cyclo[CH(SiH2)CHCHCHCH] adsorbed on Si-terminated MnP-type RhSi(011) (axes b < a < c)
functional: rev-vdW-DF2
net atoms-in-molecules (AIM) charge of the adsorbate: -0.89 e
work-function difference between the surface with and without the adsorbate, one adsorbate per 1.58 nm²: -0.38 eV
highest harmonic wavenumber of the adsorbate: 3104 cm^-1

Si, C-Cr pair (C_Si–Cr_i), charge 0, Cs symmetry, local vibrational mode: the highest of 2 found about its light atoms
functional: r2SCAN meta-GGA
remark: further local modes may be missing
¹²C→¹³C isotope shift of the harmonic frequency for the defect's C atom: -24.3 cm^-1
²⁸Si→³⁰Si isotope shift of the harmonic frequency for one Si atom 1.92 Å from the defect's C: -2.2 cm^-1

7 at.% F-doped silica glass (SiOF) modeled as Si36F8O68, one triplet O2 molecule, lowest-energy site in one cell, centered 3 Å from the nearest atom of the pristine glass, shortest O–O contact 3.08 Å
functional: r2SCAN+rVV10
remark: not checked against measurements; the glass is a bond-switching model; the search can miss sites where the gas takes an electron or reacts
E_sol (vs. free gas, < 0 if bound): -0.29 eV
vibrational zero-point contribution to the solution energy E_sol: 0.02 eV

the gas-phase ion-pair formation e⁻ + SiHClI2 → SiHI2⁺ + Cl⁻ + e⁻
functional: CCSD(T)//ωB97X-D3(BJ)
remark: not checked against measurements
thermochemical threshold at 0 K: 8.26 eV

dissociation of adsorbed Ru(CH2CHCHCH) into Ru* and CH2CHCHCH* on Ru(10-15)
functional: optB88-vdW//rev-vdW-DF2
remark: the same calculation in rev-vdW-DF2 missed its lab check; the top lies below the separated reactants or products
intrinsic activation energy of the surface step, from the adsorbed reactant: 0.51 eV

Al3Sc intermetallic [Pm-3m, no. 221], Nb incorporated on the Al sublattice (NbAl), rich conditions defined by equilibrium with the elemental solids or by vacancy formation energies falling to zero, other intermetallic or compound phases disregarded
functional: optB86b-vdW on r2SCAN geometries
remark: not checked against measurements
solution energy of Nb under Al-rich conditions, relative to bulk Nb: 1.03 eV
solution energy of Nb under Sc-rich conditions, relative to bulk Nb: 0.39 eV

amorphous In-Ga-Zn oxide (In:Ga:Zn = 10:1:1), O atom (bonded to 3 In at 2.02 to 2.18 Å), defect-free, quenched sample 3
functional: r2SCAN with semicore states
remark: such values missed their lab check; a learned potential made the glass
¹⁷O C_Q: 5.46 MHz

alpha-Al2O3 [R-3c], interstitial As, charge +3, no free-carrier scattering, 1e20 defects/cm³, averaged over directions
functional: HSE06 (partly with r2SCAN force constants) + T-matrix and Boltzmann transport
remark: the same calculation in r2SCAN missed its lab check on dopants that give free carriers; the defect's scattering is probably a little low
lattice thermal conductivity κL at 200 K: 39.1 W/(m·K)
lattice thermal conductivity κL at 400 K: 18.7 W/(m·K)
lattice thermal conductivity κL at 600 K: 13.2 W/(m·K)

surface dissociation step AlCl2I* + * → AlClI* + Cl* on Al/Ni-terminated NiAl(110)
functional: rev-vdW-DF2
remark: this method missed its lab check; a pose with a barely broken bond is lower
intrinsic activation energy of the surface step, from the adsorbed reactant: 0.48 eV

gas-phase dissociation AlH2(NMe2)⁺ → AlH2⁺ + NMe2
functional: ωB97M-V//ωB97X-D3(BJ)
remark: not checked against measurements
energy of dissociation at 0 K: 2.98 eV

adsorbed layer of Cl atoms on Al-terminated Al3Ti(110), supercell area of 1.4 nm²
functional: RPBE//rev-vdW-DF2
remark: not checked against measurements; the surface itself rearranges; at best metastable in rev-vdW-DF2; may be far too high, as forms that rebuild the surface were set aside
E_form per adsorbate (mean, 8.6 nm⁻², Cl2(g) reference): -1.86 eV

free-standing (110) slab of tetragonal (P42/nmc) Hf0.5Zr0.5O2 with 6 cation layers, indexed with a = 3.6 Å, b = 3.6 Å, c = 5.2 Å, alternating Hf/Zr layers, coverage of 2 HF per 26 Å² surface cell on each side
functional: one-shot HSE06 on r2SCAN+rVV10 orbitals and geometries
remark: not checked against measurements; it may have no barrier to the lower form; sensitive to the arrangement of H; only metastable; the k-mesh can miss a band edge
ionization energy averaged over both surfaces: 8.25 eV
electron affinity E_vac − EC (avg. of both sides): 2.04 eV
computed Eg (counting any surface states): 6.21 eV